GeBi2Te4 in R3m, sheet, 2 layers | r2SCAN+rVV10 | cleavage energy 0.35 J/m2
GaAl3PSb2As in Pm | PBE0 (remark: doubtful: it includes the strain energy of another functional's geometry) | enthalpy of mixing ΔH_mix from the Pm end members GaAl3PAs3 and GaAl3PSb3 4.552 meV per atom